Calculated properties

crystal  space group  functional  result
monoclinic (C2H10N2)Br2  C2/m, monoclinic  r²SCAN+rVV10  C 2p electron count per atom (filled states) 2.9; band center ε_2p − E_VBM of occupied C states -5.42 eV; H 1s electron count per atom (filled states) 0.6; band center ε_1s − E_VBM of occupied H states -6.24 eV; N 2p electron count per atom (filled states) 3.9; band center ε_2p − E_VBM of occupied N states -7.55 eV
Ti6IrN  P-1  r2SCAN  bulk resistivity times mean free path along the axis where the product is largest 38.0 ×10⁻¹⁶ Ω m²